Simulation summary

[HSE06 hybrid DFT] Ca2ZnAs2 [Cmc21]: calculated least direct gap = 1.67 eV, calculated band gap with spin-orbit coupling = 1.44 eV
[r2SCAN+U+rVV10] alpha-Cu3V2O8, (001) surface: surface energy = 0.74 J/m²
[r2SCAN meta-GGA] CsSc4FeIrTe2 [P4/mmm], (001) surface, without spin polarization: work function = 1.16 eV
[r2SCAN meta-GGA] NdCuGe [I41md]: mean energy of a set of vacancies = 1.93 eV
[HSE06 hybrid DFT] Bi3In3O2F14 [Pc]: calculated least direct gap = 3.12 eV, calculated band gap with spin-orbit coupling = 3.07 eV
[r2SCAN meta-GGA] Cs3Y2I9 [R-3c]: shear modulus = 3 GPa, Young's modulus = 8 GPa
[r2SCAN meta-GGA] Mg5RhPd5Pb [Cmmm]: density = 8.22 g/cm³, cohesive energy = 3.69 eV/atom, states at Fermi level = 0.402 per eV per atom
[DFT-LDA] ThCoNiGa2 [P4/nmm]: volume = 15.8 Å³ per atom
[r2SCAN+rVV10] CsK2LiBaMg3F12 [Cmcm]: density = 4.04 g/cm³, energy above competing phases = 25 meV/atom, cohesive energy = 4.77 eV/atom
[r2SCAN+rVV10] BaZn2Sb2 [Pnma]: energy of formation = -0.67 eV per atom
[r2SCAN meta-GGA] NaCaSbO4 [P21/c]: depth of the self-trapped hole's level = 2.41 eV, hole self-trapping energy = 1.06 eV
[r2SCAN meta-GGA] C11b MoSi2, (001) surface: work function = 4.58 eV [experiment: MoSi2 (I4/mmm): work function = 4.5 eV (approximate mid-value of reported values)]